[r²SCAN+rVV10] CsPbYI6 (space group P312, #149): electrons per atom (filled shells, I 5p) = 5.4, band centre from the valence band top (filled shells, I 5p) = -1.27 eV
[r²SCAN] Sc2Pd2Al (space group Immm, #71): electrons per atom (filled shells, Sc 3d) = 1.7, band centre from the Fermi level (filled shells, Sc 3d) = -2.17 eV, electrons per atom (filled shells, Pd 4d) = 9.3, band centre from the Fermi level (filled shells, Pd 4d) = -3.94 eV, electrons per atom (filled shells, Al 3p) = 2.6, band centre from the Fermi level (filled shells, Al 3p) = -2.68 eV
[r²SCAN+rVV10] KNbOBr4 (space group C2, #5): electrons per atom (filled shells, K 3p) = 6.0, band centre from the valence band top (filled shells, K 3p) = -11.90 eV, electrons per atom (filled shells, Nb 4d) = 3.0, band centre from the valence band top (filled shells, Nb 4d) = -3.08 eV, electrons per atom (filled shells, O 2p) = 4.7, band centre from the valence band top (filled shells, O 2p) = -3.31 eV
[r²SCAN] Mn3Ni12Cu (space group P4/mmm, #123): electrons per atom (filled shells, Mn 3d) = 5.7, band centre from the Fermi level (filled shells, Mn 3d) = -2.53 eV, electrons per atom (filled shells, Ni 3d) = 8.8, band centre from the Fermi level (filled shells, Ni 3d) = -2.09 eV, electrons per atom (filled shells, Cu 3d) = 9.7, band centre from the Fermi level (filled shells, Cu 3d) = -3.12 eV
[r²SCAN] Nb3Rh3Pd2 (space group Immm, #71): electrons per atom (filled shells, Nb 4d) = 4.1, band centre from the Fermi level (filled shells, Nb 4d) = -2.68 eV, electrons per atom (filled shells, Rh 4d) = 8.2, band centre from the Fermi level (filled shells, Rh 4d) = -2.99 eV, electrons per atom (filled shells, Pd 4d) = 9.2, band centre from the Fermi level (filled shells, Pd 4d) = -3.55 eV
[r²SCAN+rVV10] ZrTeS2 (space group P2_1/m, #11): electrons per atom (filled shells, Zr 4d) = 2.7, electrons per atom (filled shells, Te 5s) = 1.9, band centre from the valence band top (filled shells, Te 5s) = -10.95 eV, electrons per atom (filled shells, Te 5p) = 4.0, band centre from the valence band top (filled shells, Te 5p) = -2.87 eV, electrons per atom (filled shells, S 3p) = 4.6
[r²SCAN] FeAuO (space group Cm, #8): electrons per atom (filled shells, Fe 3d) = 6.2, band centre from the Fermi level (filled shells, Fe 3d) = -4.42 eV, electrons per atom (filled shells, Au 5d) = 9.8, band centre from the Fermi level (filled shells, Au 5d) = -4.12 eV, electrons per atom (filled shells, O 2p) = 5.1, band centre from the Fermi level (filled shells, O 2p) = -5.85 eV
[r²SCAN] InGaAl2S6 (space group C2/c, #15): electrons per atom (filled shells, In 5s) = 0.9, band centre from the valence band top (filled shells, In 5s) = -5.78 eV, electrons per atom (filled shells, In 5p) = 1.4, electrons per atom (filled shells, Ga 4s) = 0.9, band centre from the valence band top (filled shells, Ga 4s) = -7.56 eV, electrons per atom (filled shells, Ga 4p) = 1.6